{"formula": "free-standing (111) slab of monoclinic (P21/c) HfO2 with 3 cation layers", "case": "clean slab", "xc": "one-shot HSE06 on r2SCAN+rVV10 orbitals and geometries", "remark": "not checked against measurements", "surface energy per unit area (mean of both faces) [J m⁻²]": 1.33, "energy above the bulk monoclinic (P21/c) polymorph [meV per cation]": 674.3}
{"formula": "unsupported 6-cation-layer Hf0.5Zr0.5O2 (110) slab cleaved from the tetragonal P42/nmc phase", "case": "hkl relative to a 3.6 Å × 3.6 Å × 5.2 Å cell, alternating Hf and Zr cation planes, each surface covered with 3 H2O per 26 Å² cell", "xc": "PBEsol on r2SCAN+rVV10 geometries", "remark": "the same calculation in r2SCAN+rVV10 missed its lab check", "surface energy per unit area (mean of both faces, relative to the crystal and free H2O at 0 K) [J m⁻²]": -0.66, "reaction energy per H2O taken up by the bare film (negative if exothermic) [eV]": -1.374}
{"formula": "free-standing (100) slab of monoclinic (P21/c) ZrO2 with 6 cation layers", "case": "lattice relaxed parallel to the surface, original as-cut areas, both faces bare", "xc": "one-shot HSE06 on r2SCAN+rVV10 orbitals and geometries", "remark": "not checked against measurements", "surface energy per unit area (mean of both faces) [J m⁻²]": 1.62, "energy above the bulk monoclinic (P21/c) polymorph [meV per cation]": 466.1}